Computed values

Within RPBE + transition-state theory with r2SCAN vibrations, V_Ru on hcp Ru(10-11) (ideal cut, lowest-energy termination) (remark: the same calculation in r2SCAN missed its lab check on pure metals' adatoms) is found to have a log10 of the single-defect diffusivity transverse to [010] in cm² s⁻¹ at 300 °C of -12.5, a log10 of the in-plane surface mass-transfer diffusivity δD perpendicular to [010] in cm³/s at 100 °C of -41.2, a log10 of the in-plane surface mass-transfer diffusivity δD perpendicular to [010] in cm³/s at 300 °C of -29.7 and a log10 of the in-plane surface mass-transfer diffusivity δD perpendicular to [010] in cm³/s at 400 °C of -26.5. Within RPBE + transition-state theory with r2SCAN vibrations, the silicon vacancy (V_Si) in TiSi (#62) (remark: the same calculation in r2SCAN missed its lab check on diffusion in compounds) is found to have a lg D of the migrating defect in the [100] direction (a axis), D in cm² s⁻¹, 300 °C of -23.8. the Al adatom on Al-terminated L10 TiAl(001) (ideal cut, lowest-energy termination) was studied in RPBE + transition-state theory with r2SCAN vibrations (remark: the same calculation in r2SCAN missed its lab check on pure metals' adatoms), where its log10 of the defect diffusivity in cm²/s at 300 °C equals -9.2, its log₁₀ δD (surface mass transport, cm³/s, 100 °C, stoichiometric) equals -27.0, its log₁₀ δD (surface mass transport, cm³/s, 300 °C, stoichiometric) equals -20.8 and its log₁₀ δD (surface mass transport, cm³/s, 400 °C, stoichiometric) equals -19.1. Within PBEsol + transition-state theory with r2SCAN vibrations, the Al vacancy on Al-terminated D023 Al3Zr(001) (ideal cut, lowest-energy termination) (remark: the same calculation in r2SCAN missed its lab check on pure metals' adatoms; this ideal face wouldn't be stable in equilibrium) is found to have a log10 of the defect diffusivity in cm²/s at 300 °C of -6.1, a log₁₀ δD (surface mass transport, cm³/s, 100 °C, stoichiometric) of -21.8, a log₁₀ δD (surface mass transport, cm³/s, 300 °C, stoichiometric) of -17.8 and a log₁₀ δD (surface mass transport, cm³/s, 400 °C, stoichiometric) of -16.7. the Si adatom on Rh/Si-terminated B20 RhSi(100) (ideal cut, lowest-energy termination) was studied in r2SCAN + transition-state theory with r2SCAN vibrations (remark: this method missed its lab check on pure metals' adatoms), where its decimal logarithm of the defect diffusivity D_def in cm²/s at 300 °C for the slower of two mutually perpendicular directions in the surface plane equals -8.0, its log10 of the smaller surface mass-transport diffusivity δD (cm³/s) of two orthogonal in-plane directions, at 100 °C for a crystal of stoichiometric composition equals -33.9, its log10 of the smaller surface mass-transport diffusivity δD (cm³/s) of two orthogonal in-plane directions, at 300 °C for a crystal of stoichiometric composition equals -25.2 and its log10 of the smaller surface mass-transport diffusivity δD (cm³/s) of two orthogonal in-plane directions, at 400 °C for a crystal of stoichiometric composition equals -22.8. Within RPBE + transition-state theory with r2SCAN vibrations, the aluminum vacancy defect on the (210)-oriented surface of CsCl-type RhAl terminated by Al atoms (ideal cut, lowest-energy termination) (remark: the same calculation in r2SCAN missed its lab check on pure metals' adatoms) is found to have a log10 of the single-defect diffusivity transverse to [001] in cm² s⁻¹ at 300 °C of -18.9, a log10 of the mass-transfer surface diffusivity δs·Ds in cm^3/s across [001] at 100 °C, stoichiometric composition of -39.9, a log10 of the mass-transfer surface diffusivity δs·Ds in cm^3/s across [001] at 300 °C, stoichiometric composition of -28.8 and a log10 of the mass-transfer surface diffusivity δs·Ds in cm^3/s across [001] at 400 °C, stoichiometric composition of -25.8. Yttrium-on-aluminum-site plus aluminum monovacancy pair in Al₂Y (#227) was studied in r2SCAN + transition-state theory with r2SCAN vibrations (remark: this method missed its lab check on diffusion in compounds), where its log10 of the defect diffusion coefficient in cm²/s at 300 °C equals -16.7. the hafnium adatom on the aluminum-terminated (112) face of D022-type Al₃Hf (top atoms shifted to the lowest form found in the cut's own cell) was studied in PBEsol + transition-state theory with r2SCAN vibrations (remark: the same calculation in r2SCAN missed its lab check on pure metals' adatoms; its lowest form is Hf on Al's site plus Al adatom; a lower path may exist; no saddle was resolved above the path's highest minimum; the saddle point is unconfirmed), where its log10 of the surface-defect hopping diffusivity in cm²/s at 300 °C, parallel to [11-1] equals -16.4, its log10(δD_s / cm³ s⁻¹) at 100 °C along [11-1], stoichiometric crystal equals -54.5, its log10(δD_s / cm³ s⁻¹) at 300 °C along [11-1], stoichiometric crystal equals -38.7 and its log10(δD_s / cm³ s⁻¹) at 400 °C along [11-1], stoichiometric crystal equals -34.3. Within PBEsol + transition-state theory with r2SCAN vibrations, the Sc adatom on Al-terminated L12 Al3Sc(110) (ideal cut, lowest-energy termination) (remark: the same calculation in r2SCAN missed its lab check on pure metals' adatoms; its lowest form is Sc on Al's site plus Al adatom) is found to have a log10 of the single-defect diffusivity transverse to [001] in cm² s⁻¹ at 300 °C of -10.3, a log10 of the mass-transfer surface diffusivity δs·Ds in cm^3/s across [001] at 100 °C, stoichiometric composition of -32.7, a log10 of the mass-transfer surface diffusivity δs·Ds in cm^3/s across [001] at 300 °C, stoichiometric composition of -24.5 and a log10 of the mass-transfer surface diffusivity δs·Ds in cm^3/s across [001] at 400 °C, stoichiometric composition of -22.2. Within PBEsol + transition-state theory with r2SCAN vibrations, the Cu adatom on Al-terminated θ-CuAl2(211) (ideal cut, lowest-energy termination) (remark: the same calculation in r2SCAN missed its lab check on pure metals' adatoms; a lower path may exist; this ideal face wouldn't be stable in equilibrium) is found to have a log10 of the single-defect diffusivity transverse to [-111] in cm² s⁻¹ at 300 °C of -10.9. Si vacancy in Mo5Si3 (I4/mcm) was studied in RPBE + transition-state theory with r2SCAN vibrations (remark: the same calculation in r2SCAN missed its lab check on diffusion in compounds), where its log10 of the defect diffusion coefficient along the c axis in cm²/s at 300 °C equals -9.8. an adsorbed Si atom on the mixed Si–Zr termination of C49-type ZrSi₂(001) (ideal cut) was studied in r2SCAN + transition-state theory with r2SCAN vibrations (remark: this method missed its lab check on pure metals' adatoms; a lower path may exist; uses lower magnetic states in which it wasn't relaxed; this ideal face wouldn't be stable in equilibrium), where its log10 of the single-defect diffusivity transverse to [100] in cm² s⁻¹ at 300 °C equals -17.5. the Si adatom on the mixed Hf–Si termination of C49-phase HfSi₂(001) (ideal cut) was studied in PBEsol + transition-state theory with r2SCAN vibrations (remark: the same calculation in r2SCAN missed its lab check on pure metals' adatoms; this ideal face wouldn't be stable in equilibrium), where its log10 of the surface-defect hopping diffusivity in cm²/s at 300 °C, parallel to [100] equals -5.8. the Si adatom on Hf/Si-terminated CuAl2-type Hf2Si(101) (ideal cut, lowest-energy termination) was studied in RPBE + transition-state theory with r2SCAN vibrations (remark: the same calculation in r2SCAN missed its lab check on pure metals' adatoms; this ideal face wouldn't be stable in equilibrium), where its log10 of the surface-defect hopping diffusivity in cm²/s at 300 °C, parallel to [-1-11] equals -21.9. A lattice vacancy (V_Ir) in Ir (#225) was studied in RPBE + transition-state theory with r2SCAN vibrations (remark: the same calculation in r2SCAN missed its lab check on diffusion in compounds, but not in pure metals), where its log10 of the defect diffusion coefficient in cm²/s at 300 °C equals -22.2. The scandium vacancy (V_Sc) in ScSi (#63) was studied in PBEsol + transition-state theory with r2SCAN vibrations (remark: the same calculation in r2SCAN missed its lab check on diffusion in compounds), where its log10 of the defect diffusion coefficient along the c axis in cm²/s at 300 °C equals -21.1.